Calculated properties

Interstitial Cl in bixbyite In2O3 (Ia-3) (in the lowest form on its migration path) was studied in DFT (r2SCAN) (remark: a rival form or path lies close; not checked against measurements), where its minimum eigenvalue of the elastic dipole tensor P(q = +1), electron chemical potential at the VBM (positive for a defect that expands the host) equals 15.2 eV, its middle principal elastic dipole moment at charge +1, Fermi level at VBM (sign convention: positive expands the crystal) equals 20.9 eV and its largest principal value of the elastic dipole tensor in charge state +1 with the Fermi level at the VBM (positive for lattice expansion) equals 29.1 eV.